Simulation summary

the La3GdO (211) surface (Pm-3m) was studied in r²SCAN+rVV10, where its γ_surf equals 1.1 J/m^2.